First-principles data

## Li2CrOF5 (Cm)
HSE06 results
unit cell dimension a: 5.056 angstrom
b-axis lattice constant: 8.916 angstrom
lattice parameter c: 4.824 angstrom
theoretical density: 2.860 g/cm³
nearest-neighbor distance averaged over all atoms: 1.775 angstrom
conventional unit-cell parameter β: 109.2 deg

## InCu2Rh (P4/mmm)
r²SCAN results
DOS within ~0.2 eV of E_F: 0.234 states/eV per atom
mean Fermi velocity ⟨v_F⟩: 6.905 10⁵ m/s
direction-averaged Drude plasma frequency: 4.806 eV
Drude plasma frequency for light polarized in the basal plane: 5.242 eV
c-axis unscreened plasma energy: 3.786 eV
ρ × λ (directional average): 16.53 10⁻¹⁶ Ω m²

## WY6O12 (R-3)
GGA-PBEsol results
remark: without LO-TO splitting
top zone-centre optical mode: 782 cm^-1

## SrMgAgSn2 (I-4m2), +3% uniaxial strain along [001], other dimensions held
r²SCAN results
DOS within ~0.2 eV of E_F: 0.218 states/eV per atom
elastic strain energy: 7.090 meV/atom
uniaxial stress σ (positive in tension): 2.722 GPa

## LiSi2P3 (Imm2), under +0.75% shear between [001] and [100]
HSE06 results
remark: without LO-TO splitting
top zone-centre optical mode: 536 cm^-1

## W2Ca3As6 (I4/mmm)
r²SCAN results
computed band gap: 0.00 eV

## Si4GeC3 (P-43m)
HISS+SOC results
computed band gap: 0.00 eV

## GaFe2C (C2/m)
HSE06 results
remark: not the ground state
DOS within ~0.2 eV of E_F: 0.227 states/eV per atom
near-E_F spin polarization: -22.01 %
highest spin moment of any atom: 1.798 Bohr magnetons

## columbite-type Nb2MgO6
r2SCAN+D3(BJ) results
average high-frequency dielectric constant: 4.557
polarization-averaged long-wavelength refractive index: 2.135

## BiCsN (C2/m), (010)-plane biaxial strain: -1%
HSE06 results
remark: doubtful: it relaxed to a cell whose proportions differ from the given one's by over 8%
DOS within ~0.2 eV of E_F: 0.460 states/eV per atom
elastic strain energy: 0.307 meV/atom
mean in-plane stress (negative in compression): -0.117 GPa

## ordered Mo0.125W0.875 (P4/mmm)
GGA-PBEsol results
room-temperature resistivity: 5.8 micro-ohm cm

## InCo3N (Pm-3m)
PBEsol+SOC results
total magnetic moment per atom: 0.53 μ_B/atom

## In2Pt2B (Immm)
HSE06 results
computed band gap: 0.00 eV

## Fe4TiSc (F-43m)
GGA-PBEsol results
remark: doubtful; without LO-TO splitting
top zone-centre optical mode: 386 cm^-1

## Zr3SiSe (Cmcm)
HSE12 results
computed band gap: 0.00 eV

## Zn2Ni3Y (P6/mmm)
SevenNet-l3i5 (machine-learned potential) results
frequency of the lowest Γ-point optical mode (negative values denote imaginary frequencies): 25.79 cm^-1